Computed values

Fe₅ZnO₈ [F-43m] was studied in PBE+U (remark: not the ground state), where its density of states within about 0.4 eV of the Fermi level equals 0.223 states/eV per atom, its spin polarisation near the Fermi level equals -99.99 % and its largest spin moment on one atom equals 4.108 μB.
As measured, bulk Sc2O3 (cubic, Ia-3) has a band gap of 6.0 eV. The (0001) surface plane of Sc₂O₃ (scandium sesquioxide) [P-3m1] (slab thickness = 5.5 Å) was studied in HSE, where its theoretical band gap equals 5.7 eV.
Within GGA-PBE, the (110) surface plane of zinc-blende Si₀.₅Ge₀.₅ (H-passivated thin film, t = 6.0 Å) is found to have an ionization energy of 4.8 eV.
The (110) surface plane of rock-salt lead monoselenide [Fm-3m] (slab thickness = 6.5 Å) was studied in GGA-PBEsol, where its work function equals 4.5 eV.
The (11-20) surface of ScInGaN3 [P3m1] (9.5 Å film) was studied in GGA-PBEsol, where its surface energy equals 2.0 J/m².
Within GGA-PBE, the Pd_Li defect (3-fold site) in Li₂HfWO₆ [R3] (1-in-8 replacement) is found to have a net spin moment of the cell of 1 μB and a largest spin moment on one atom of 0.683 μB.
AuInSn [C2/m] was studied in GGA-PBE, where its shortest distance between two atoms equals 2.852 Å.
A neutral In interstitial in CuInS2 [P63/mmc] (32-atom cell) was studied in RPBE, where its theoretical gap between filled and empty levels equals 0.000 eV.
A sheet of AlOCl [Pmmn] (1 layer) was studied in HSE06@PBE, where its ionization energy equals 8.9 eV.
A two-dimensional (2D) nanosheet of MnBi₂Te₄ [R-3m] (thickness of 2 layers) was studied in PBE+D3(BJ), where its cleavage energy equals 0.4 J/m².
Within AM05, Hf substituting for Zr in ZrSnTe [P4/nmm] (1 in 8) is found to have a density of states within about 0.4 eV of the Fermi level of 0.272 states/eV per atom.
tetragonal LaOCl [P4/nmm] was studied in GGA-PBE, where its theoretical band gap equals 4.1 eV.